Simulation summary

Crystal & Space group & Case & Method & Remark & Result \\
\hline
4H-carborundum & P6$_{3}$mc & interstitial F atom adjacent to a Ti atom occupying a Si lattice site (F$_\text{i}$–Ti$_\text{Si}$), 4H polytype, charge 0, spin 1/2, on the quasi-cubic site of Si, about Cs symmetry, nucleus: F with 1 C at 1.43 Å and 1 Ti at 1.87 Å, part of the defect, 1.87 Å from the atom with the most spin & DD-PBE0 on HSE06 geometries & this charge is never the stable one & site spin magnetisation (Voronoi-cell integration) 0.016 electrons \\
zinc-blende gallium(III) phosphide & F-43m & Au atom occupying a Ga lattice site (Au$_\text{Ga}$), charge -1, spin 1/2, about Cs symmetry, nucleus: P with 3 Ga at 2.31 to 2.35 Å and 1 Au at 2.40 Å, 3.85 Å from the atom with the most spin, mean of 2 alike & PBEsol on HSE06 geometries & - & site spin magnetisation (Voronoi-cell integration) 0.077 electrons \\
hexagonal La2O3 & P-3m1 & vanadium (V, which isn't a vacancy) on La's site, charge +1, spin 1/2, about Cs symmetry, nucleus: La with 7 O at 2.32 to 2.73 Å, 3.39 Å from the atom with the most spin & DD-PBE0 on HSE06 geometries & - & site spin magnetisation (Voronoi-cell integration) 0.003 electrons \\
α-quartz germanium oxide & P3$_{1}$21 & Hf atom occupying a Ge lattice site adjacent to a Hf atom occupying a Ge lattice site (Hf$_\text{Ge}$–Hf$_\text{Ge}$), charge +1, spin 1/2, about C1 symmetry, nucleus: Hf with 4 O at 1.91 to 2.09 Å, part of the defect, 2.09 Å from the atom with the most spin & HSE06 & a lower, rearranged state exists & site spin magnetisation (Voronoi-cell integration) -0.005 electrons; l = 0 projected spin population in the atom's PAW sphere -0.001 electrons; site-projected net spin of p character (PAW sphere) 0.001 electrons; N$_{d}$↑ − N$_{d}$↓ in the atom's PAW sphere -0.010 electrons \\
HfZrO4 & Pc & N on O's site next to Ti on Hf's site, polar orthorhombic phase, Hf and Zr in alternate (001) planes, charge 0, spin 1/2, on the O site with 2 Hf and 1 Zr at a mean 2.11 Å, about C1 symmetry, nucleus: Zr with 6 O at 2.02 to 2.27 Å and 1 N at 2.29 Å, 2.29 Å from the atom with the most spin & PBEsol on HSE06 geometries & this charge is never the stable one & site spin magnetisation (Voronoi-cell integration) -0.004 electrons \\
wurtzite AlN & P63mc & S on N's site, charge 0, spin 1/2, about Cs symmetry, nucleus: Al with 4 N at 1.86 to 1.90 Å, 4.99 Å from the atom with the most spin, mean of 2 alike & r2SCAN on HSE06 geometries & - & site spin magnetisation (Voronoi-cell integration) 0.011 electrons \\
monoclinic zirconium oxide & P2$_{1}$/c & Ti atom occupying a Zr lattice site adjacent to a La atom occupying a Zr lattice site (Ti$_\text{Zr}$–La$_\text{Zr}$), charge -2, spin 1/2, about C1 symmetry, nucleus: Ti with 7 O at 1.92 to 2.66 Å, part of the defect and with the most spin & PBEsol on HSE06 geometries & - & site spin magnetisation (Voronoi-cell integration) 0.763 electrons \\
α-aluminium oxide & - & Ag atom occupying an Al lattice site (Ag$_\text{Al}$), charge 0, spin 1, about C3 symmetry, nucleus: Ag with 6 O at 2.04 to 2.13 Å, part of the defect and with the most spin & HSE06 & - & site spin magnetisation (Voronoi-cell integration) 0.849 electrons; l = 0 projected spin population in the atom's PAW sphere -0.010 electrons; site-projected net spin of p character (PAW sphere) -0.011 electrons; N$_{d}$↑ − N$_{d}$↓ in the atom's PAW sphere 0.887 electrons \\